LiSrCuF6 (space group P312); SevenNet-0 (machine-learned potential); elastic constant C44 31.33 GPa; Poisson's ratio (Hill average) 0.334; longitudinal speed of sound in a polycrystal 4.691 km/s; transverse speed of sound in a polycrystal 2.342 km/s; elastic Debye temperature 327.1 K
orthorhombic Cd<sub>2</sub>HgZnSe<sub>3</sub>S (space group Pmm2), +2.4% (001) biaxial strain, out-of-plane dimension fixed; PET-MAD-S 1.6 (machine-learned potential) (remark: without LO-TO splitting); highest zone-center phonon 248 cm-1
orthorhombic Cs2PtCl2Br2 (space group Pmm2); HISS; volume 40.1 Å³/atom
cubic PdAl<sub>2</sub> (space group Fm-3m), ε<sub>biax</sub> = +2.4% in the (001) plane; r²SCAN (remark: without LO-TO splitting); highest zone-center phonon 303 cm-1